Simulation summary

Calculations on BiGeO₆Sb (P3̄1c, no. 163) with DFT-HSE06 yield an ion-clamped dielectric constant of 4.42, a real part of the refractive index of 2.10, a birefringence magnitude of 0.006, a below-gap reflectance of 0.126 and an electronic polarizability of 14.6 Å³ per formula unit.
Calculations on InSiTe₃ (C2/m, no. 12) with r2SCAN and r2SCAN+rVV10 yield an ion-clamped dielectric constant of 10.3, a lattice contribution to the permittivity ε_latt of 5.74, a real part of the refractive index of 3.21, a birefringence magnitude of 0.757, a below-gap reflectance of 0.275 and an electronic polarizability of 28.6 Å³ per formula unit.
With r2SCAN and r2SCAN+rVV10, we obtain for NSeSn (P2₁/c, no. 14) (remark: has imaginary modes) an ion-clamped dielectric constant of 10.8, a real part of the refractive index of 3.29, a birefringence magnitude of 2.000, a below-gap reflectance of 0.285, an electronic polarizability of 15.2 Å³ per formula unit and a highest longitudinal-optic (LO) polar mode frequency of 208 cm-1.
Calculations on AgCr₂O₈Sc (I4̄m2, no. 119) with DFT-HSE06 yield an ion-clamped dielectric constant of 4.89, a real part of the refractive index of 2.21, a birefringence magnitude of 0.108, a below-gap reflectance of 0.142 and an electronic polarizability of 19.9 Å³ per formula unit.